DFT results

Hf-alloyed SrTiO3 perovskite with 2 Hf on the Ti sublattice per 8 formula units, one SQS supercell, lattice and ions fully relaxed
functional: r²SCAN+rVV10
remark: not checked against measurements
ΔE vs. 0.75 SrTiO3 (perovskite) + 0.25 SrHfO3 (perovskite): 56.4 meV per formula unit